Simulation summary

formula & space group & system & method & remark & result \\
\hline
amorphous In-Ga-O with In:Ga = 1:1 & - & In atom (bonded to 5 O; 3.54 Å from the defect) at an O vacancy holding one H (charge -1; as H on metal; the missing O was bonded to 1 In and 2 Ga; nearest metals Ga at 1.7 Å, In at 2.0 Å, Ga at 3.0 Å, Ga at 3.5 Å and Ga at 3.5 Å) & LAK on r2SCAN geometries & such values missed their lab check, which had only other elements; a learned potential made the glass; it may ionize in a larger cell; metals trap two of the electrons, and in HSE06 such forms are almost never as stable as charge +1; includes a lasting rearrangement of the glass & quadrupole coupling constant C_Q of ¹¹⁵In -204 MHz \\
amorphous In-Ga-O with In:Ga = 2:1 & - & O atom (neighbours Ga at 1.90 Å (which has 4 O), In at 2.13 Å (5 O), In at 2.29 Å (6 O); 2.23 Å from the defect) at an O vacancy (charge +1; the missing O was bonded to 2 In and 1 Ga; nearest metals In at 2.0 Å, Ga at 2.0 Å, In at 2.0 Å, In at 3.5 Å and In at 3.9 Å) & r²SCAN & a learned potential made the glass; the structure isn't a minimum in HSE06; it may ionize in a larger cell; this form is never the stable one in HSE06 & s-orbital spin population in the atom's PAW sphere 0.005 electrons; atomic p spin population (PAW sphere) 0.045 electrons \\
β-Ga2O3 & C2/m & In incorporated on the Ga sublattice adjacent to an O interstitial, most favourable atomic arrangement for each defect charge & HSE06 & the pair may not be bound; not checked against measurements & formation energy relative to the unstrained crystal at -1.5% hydrostatic volume strain, defect charge 0 269 meV; formation energy relative to the unstrained crystal at +1.5% hydrostatic volume strain, defect charge 0 -260 meV; E_form(ε_biax = -2%) − E_form(ε_biax = 0), (001) plane, q = 0 442 meV; E_form(ε_biax = +2%) − E_form(ε_biax = 0), (001) plane, q = 0 -435 meV; change in defect formation energy at -1% strain under uniaxial stress along [100], charge state 0 20 meV; change in defect formation energy at +1% strain under uniaxial stress along [100], charge state 0 -18 meV \\
2D heterojunction of monolayer BN and polar α-In2Se3-structured monolayer Al2Se3 & - & √7×√7 on √3×√3 cells, rotated by 11°, the polar layer strained to fit, as the polar layer's dipole switches from away from BN to toward it & rev-vdW-DF2 & not checked against measurements; sensitive to the choice of valence shells & change in total energy per unit area 0.34 meV/Å² \\
organosilica glass (SiCOH) with equimolar CH3 and Si (model composition Si22C22O33H66) & - & one Cl2 molecule & transition-state theory on PBE0-D3(BJ) on r2SCAN+rVV10 geometries & not checked against measurements; the glass is a bond-switching model; for the intact gas, which may also react with the glass; uncertain by an order of magnitude or more; a real film may be far more permeable; in some cells what the saddle joins is unconfirmed, or the barrier is only a lower bound for its path, or a lower path may be missing, or one of the path's saddles is unconfirmed, so the barrier may be too low, or the top is approximate, as no saddle converged & median log10 gas permeability over 5 cells (mol·m⁻¹·s⁻¹·Pa⁻¹, dilute limit, 25 °C) -24.9; median log10 gas permeability over 5 cells (mol·m⁻¹·s⁻¹·Pa⁻¹, dilute limit, 200 °C) -21.4; median log10 gas permeability over 5 cells (mol·m⁻¹·s⁻¹·Pa⁻¹, dilute limit, 400 °C) -19.6 \\
(101) face of α-cristobalite (SiO2) bearing 4.9 single silanols (≡Si–OH) per square nanometre & - & reaction Zr-O-H* + ZrCl4 → Zr-O-ZrCl3* + HCl (next cycle's ligand exchange; following O-H* + ZrCl4 → O-ZrCl3* + HCl and then O-ZrCl3* + H2O → O-ZrCl2(OH)* + HCl and then O-ZrCl2(OH)* + H2O → O-ZrCl(OH)2* + HCl and then O-ZrCl(OH)2* + H2O → O-Zr(OH)3* + HCl; the grafted Zr is bonded to one O and one OH of the surface), cell area 1.63 nm² & HSE06-D3(BJ)//r2SCAN+rVV10 & - & lowest unoccupied energy level of the product slab with respect to vacuum, without any gaseous by-product -2.73 eV \\
hydroxyl-terminated monoclinic HfO2 (-111) (terminal OH: 2.3 nm⁻², bridging OH: 2.3 nm⁻², H2O: 2.3 nm⁻²) & - & C atom (in C8H24N4Ta; bonded to 3 H and N; one of 8 alike) of the adsorbed product of the step O-H* + Ta(NMe2)5 → O-Ta(NMe2)4* + HNMe2, coverage 0.76 × 10¹⁴ cm⁻² & HSE06 ΔSCF on r2SCAN+rVV10 geometries & not checked against measurements; the product may have lower forms & C 1s XPS binding-energy shift relative to C bonded to 3 H and N in gas-phase pentakis(dimethylamino)tantalum -0.63 eV \\
MoO2Cl2 adsorbate on MgO(111) hydroxylated to 13.1 bridging OH per nm² & - & coverage 1.09 × 10¹⁴ cm⁻², molecular state & r2SCAN+rVV10 & a bond of the surface opens & net charge of the adsorbed species by Bader partitioning -0.23 e; vacuum-level change caused by the adsorbate 2.66 eV \\
gas-phase dissociative electron attachment e⁻ + VH(vinyl)3 → VH(vinyl)2⁻ (rearranged) + C2H3 & - & - & CCSD(T)//ωB97X-D3(BJ) & not checked against measurements; some of this molecule's thresholds have a large triples correction & thermochemical onset at 0 K 1.43 eV \\
H-terminated Ge(100)-(2×1) with one H per dimer atom & - & reaction Ge-H* + WF6 → Ge-F* + WHF5 (ligand's swap with surface hydrogen), 1.28 nm² supercell & rev-vdW-DF2//r2SCAN+rVV10 & not checked against measurements & adsorption energy before reaction (negative if bound) -0.30 eV; reaction energy from separated reactants to separated products 1.22 eV; energy of reaction from isolated reactants to adsorbed products, before any product desorbs 0.54 eV; desorption energy E_des (gaseous product) 0.68 eV \\
bare GaN(10-10) & - & ordered monolayer of the phosphonic acid C12H27O3P (R-PO(OH)2 → RPO3H* + H*, R = dodecyl, H* on a surface anion) & BEEF-vdW on rev-vdW-DF2 geometries & this kind of calculation missed its lab check; at one density or more, protons moved, so the layer isn't quite the equation's product & most favourable monolayer density in terms of energy per molecule (of 2.43, 3.04 and 4.06) 3.04 molecules/nm² \\
ferroelectric t-PbTiO3(001) (P4mm) between (001)-oriented gold plates with no voltage across them & - & 17 cation layers with TiO2 termination, fcc Au coherently strained to the film in-plane, ideal abrupt interfaces, single domain, plane 1 at the tail-end interface of P & r2SCAN+rVV10 & not checked against measurements; the electrode is strained by up to 5.7% & mean Bader charge per cation in cation plane 7 2.31 e; mean Bader charge per cation in cation plane 8 1.43 e; mean Bader charge per cation in cation plane 9 2.31 e; mean Bader charge per cation in cation plane 10 1.43 e; mean Bader charge per cation in cation plane 11 2.31 e; mean Bader charge per cation in cation plane 12 1.43 e \\